Computed values

Calculations on Ba3MgO4 [Pmc2_1, #26] with r2SCAN meta-GGA yield a cell volume per atom of 19.7 Å³/atom. With r2SCAN meta-GGA, we obtain for Ga2B [Im-3, #204] an E_f of 0.23 eV atom⁻¹. Calculations on Zn4SiN4 [Pbca, #61] with r2SCAN meta-GGA yield an E_f of -0.42 eV atom⁻¹. With r2SCAN+U, we obtain for SrNiHf2O6 [Pmn21] (remark: the magnetic order is undecided) a largest site-resolved magnetic moment of 1.71 Bohr magnetons, a saturation magnetization of 0.00 T and an energy of the lowest non-ferromagnetic order relative to the ferromagnetic state of -1 meV per magnetic atom. With r2SCAN+U, we obtain for Ni2PtO4 [P222_1, #17] a largest site-resolved magnetic moment of 1.67 Bohr magnetons, a saturation magnetization of 0.00 T and an energy of the lowest non-ferromagnetic order relative to the ferromagnetic state of -31 meV per magnetic atom. With GGA-PBEsol, we obtain for V2Mn2C3 [R-3m] an E_f of -0.34 eV atom⁻¹. Calculations on Co2IrO4 [Pbca, #61] with r2SCAN+U yield a cell volume per atom of 11.2 Å³/atom. With UppASD on a fit to orders in HSE06, we obtain for AgCuFeO2ClF [P4/nmm, #129] (couplings: orders-hse06, transition: Néel, kelvin: 300) a highest magnon frequency at 300 K of 45.9 THz, a magnon linewidth at the top of the spin-wave spectrum (300 K) of 8.0 THz and a Néel temperature used in the spin-dynamics simulation of 407 K.